## Y3Zn2 (Cmmm)
DFT (PBEsol) results
longitudinal speed of sound in a polycrystal: 3.777 km/s
transverse speed of sound in a polycrystal: 1.905 km/s
elastic Debye temperature: 219.2 K